{"formula": "BaSrMn2O5", "sg": "No. 123", "case": "at 600 kelvin", "xc": "r²SCAN+U", "median free path ℓ of the phonons that carry heat [nm]": 18, "median velocity of the phonons responsible for heat conduction [km s⁻¹]": 3.3, "κ-weighted median phonon relaxation time [ps]": 5.7}
{"formula": "dibismuth tetroxide", "sg": "No. 26", "xc": "DFT-r2SCAN", "remark": "signs depend on the cell's orientation", "piezoelectric charge coefficient d15 [pC/N]": -4.8, "piezoelectric charge coefficient d24 [pC/N]": 22.1, "piezoelectric charge coefficient d31 [pC/N]": -1.4, "piezoelectric charge coefficient d32 [pC/N]": 8.9, "piezoelectric charge coefficient d33 [pC/N]": -9.8}
{"formula": "chalcopyrite BeSnAs2", "sg": "I-42d", "case": "at 600 K", "xc": "DFT-r2SCAN", "lattice contribution to the thermal conductivity along a within one grain of size 100 nm [W/mK]": 5.6, "κL along b in a single 100 nm grain [W/mK]": 5.6, "lattice thermal conductivity κL of an individual 100 nm crystallite along the c axis [W/mK]": 4.7}
{"formula": "AgCd2GaSe4", "sg": "I-42m", "xc": "r²SCAN+rVV10", "phonon cutoff frequency [cm-1]": 258, "highest zone-centre LO frequency [cm-1]": 258, "⟨ωph⟩ [cm-1]": 132, "Debye temperature from the mean phonon frequency [K]": 253, "maximum phonon gap [cm-1]": 24, "vibrational energy at 0 K [meV/atom]": 24.6}
{"formula": "MgCd2O3", "sg": "No. 9", "xc": "DFT-r2SCAN", "frequency ω of the strongest infrared-active mode [cm-1]": 360, "IR intensity of the most intense mode [km/mol]": 573, "sum of infrared (IR) band intensities [km/mol]": 3098, "highest infrared-active longitudinal optical mode frequency [cm-1]": 586}
{"formula": "SrGaSn", "sg": "No. 194", "xc": "DFT-r2SCAN", "superconducting Tc for a Coulomb pseudopotential of 0.10 [K]": 0.00, "superconducting Tc for a Coulomb pseudopotential of 0.16 [K]": 0.00}
{"formula": "L21 Zr2TiAl", "xc": "DFT-r2SCAN", "square root of the per-axis mean-square displacement (MSD) of Zr at 0 K [Å]": 0.039, "square root of the per-axis mean-square displacement (MSD) of Ti at 0 K [Å]": 0.050, "square root of the per-axis mean-square displacement (MSD) of Al at 0 K [Å]": 0.055}
{"formula": "Ba2Si5N8", "sg": "No. 31", "xc": "DFT-r2SCAN", "mean on-site force constant Φii of Ba [N/m]": 121, "mean on-site force constant Φii of Si [N/m]": 552, "mean on-site force constant Φii of N [N/m]": 378}